Computed values

Task: estimate the PBEsol result for Mg_Al in α-aluminum(III) oxide (charge -1).
Answer: distance from Mg to O (the 3 nearest O) 1.95 Å, stretching force constant between Mg and O (the 3 nearest O) 6.6 eV/Å², distance from Mg to O (the 4th to 6th nearest O) 2.09 Å and stretching force constant between Mg and O (the 4th to 6th nearest O) 1.7 eV/Å²

Q: What does r2SCAN give for Mg_Ga in alpha-gallium sesquioxide (R-3c, no. 167) (charge -1)?
A: The distance from Mg to O (the 3 nearest O) is 2.00 Å, the stretching force constant between Mg and O (the 3 nearest O) is 4.7 eV/Å², the distance from Mg to O (the 4th to 6th nearest O) is 2.12 Å and the stretching force constant between Mg and O (the 4th to 6th nearest O) is 1.3 eV/Å².